Calculated properties

Within rev-vdW-DF2, Ta((CH3)3CN)(N(CH3)2)2(NH3) adsorbed on N-terminated ε-TaN(10-11) is found to have a r_max(C–N), adsorbate-internal bonds of 1.49 Å.
Within rev-vdW-DF2, Cu(dmap) adsorbed on Al-terminated θ-CuAl2(001) (dmap: 1-dimethylamino-2-propoxide) is found to have a r_max(C–N), adsorbate-internal bonds of 1.49 Å.
Al(N(CH3)2)(iPr-amd) adsorbed on Al/Ni-terminated NiAl(110) (iPr-amd: N,N'-diisopropylacetamidinate) was studied in rev-vdW-DF2, where its r_max(C–N), adsorbate-internal bonds equals 1.48 Å.